Simulation summary

[DFT (PBEsol)] tetragonal In5Hf4Mg (P4/mmm), (101) surface, 12.2 Å slab: E_vac − E_F = 3.8 eV
[HSE06 hybrid DFT] orthorhombic Rh4LaSr2Sb3 (C222): density of states within about 0.4 eV of the Fermi energy = 0.469 states/eV per atom
[DFT (PBEsol)] rhombohedral ZrLa6O12 (R-3), neutral Cu_{i} center, 38 atoms per supercell, pure elements as reference: energy of formation = -1.8 eV
[HSE06 hybrid DFT] orthorhombic Al3Ca2 (Fdd2), (100) surface, 10.1 Å slab (remark: doubtful: it includes the strain energy of another functional's geometry): specific surface energy = 0.9 J m-2
[HSE06 hybrid DFT] cubic CsB3H3 (Fm-3m), neutral V_{H} center, 28 atoms/cell: computed widest DOS gap near the Fermi level E_F = 2.588 eV, computed energy gap between occupied and unoccupied states = 2.588 eV, cell spin magnetic moment = 1 Bohr magnetons, maximum atom-resolved spin moment = 0.254 Bohr magnetons
[r2SCAN meta-GGA] tetragonal InNb8 (I4/mmm), (100) surface, 14.7 Å slab: E_vac − E_F = 3.9 eV
[r2SCAN+SOC] tetragonal In2AgAu9 (P4/mmm), neutral Ag_{Au} center (site 3 of 4), 24 atoms/cell: density of states within about 0.4 eV of the Fermi energy = 0.305 states/eV per atom
[DFT (PBEsol)] monoclinic ordered Ga0.5Al0.5BP2 (Cm): bulk modulus B_0 = 116 GPa
[DFT (PBEsol)] tetragonal Al2Au2Sr (P4/nmm), (100) surface, 4.4 Å slab: E_vac − E_F = 3.4 eV
[optPBE-vdW] B1 TaC, S_{C} center, 1 out of 27: density of states within about 0.4 eV of the Fermi energy = 0.340 states/eV per atom
[DFT (PBEsol)] hexagonal Al2Sc (P63/mmc), (10-10) surface, 13.8 Å slab: E_vac − E_F = 3.7 eV
[r2SCAN meta-GGA] trigonal Al3RhMg3Si2 (P31m), neutral V_{Si} center, 54 atoms per supercell, pure elements as reference (remark: doubtful): energy of formation = 0.8 eV
[OFR2] rhombohedral MoAg2Br6 (R-3): density of states within about 0.2 eV of the Fermi energy = 0.554 states/eV per atom, spin polarisation near the Fermi level = 97.89 %, maximum atom-resolved spin moment = 1.934 Bohr magnetons
[DFT (PBEsol)] tetragonal CoCeSb2 (P4/nmm): density of states within about 0.2 eV of the Fermi energy = 0.993 states/eV per atom, spin polarisation near the Fermi level = -8.06 %, maximum atom-resolved spin moment = 1.002 Bohr magnetons
[PET-MAD-S 1.6 (machine-learned potential)] tetragonal Pt8Ir (I4/mmm): ΔE_f = 0.0 eV atom⁻¹
[DFT (PBEsol)] AgTiZr, (101)-oriented film, about 10 Å thick, with lithium in place of the outermost silver: computed energy band gap = 0.0 eV
[r2SCAN meta-GGA] rhombohedral PdSrF6 (R-3), neutral V_{Sr} center, 32 atoms/cell: average outward relaxation of the first-neighbor shell around the defect = 0.045 angstrom, displacement d_max of the most displaced host atom = 0.107 angstrom
[sX-LDA] trigonal Ti2C (P-3m1): computed energy band gap = 0.0 eV
[DFT (PBEsol)] monoclinic Mn4Pd3Co2 (C2/m): V/N = 13 Å3/atom
[DFT (PBEsol)] tetragonal PdBaSiGe2 (I4mm), (100) surface, 6.8 Å slab: specific surface energy = 0.9 J m-2
[r2SCAN meta-GGA] Nb3Mo9Al4 (P-4m2), neutral Mo-on-Al antisite (next to 10 Mo and 2 Nb), 32-atom cell: average outward relaxation of the first-neighbor shell around the defect = 0.008 angstrom, displacement d_max of the most displaced host atom = 0.036 angstrom
[DFT (PBEsol)] NbW2TiO8, (010)-oriented film, thickness ≈ 10 Å, indices referred to the ordered cell, Se substituted for the outermost O: E_vac − E_F = 4.7 eV
[HSE06 hybrid DFT] Hf3Cu2Zn3 (P-62m), neutral Cu-on-Zn antisite, 24-atom cell, from the pure elements (remark: doubtful: it includes the strain energy of another functional's geometry): energy of formation = 0.2 eV
[r2SCAN meta-GGA] tetragonal ZnCu3 (I4/mmm), Li_{Zn} center, 1 out of 9: substitution energy E_sub = 0.2 eV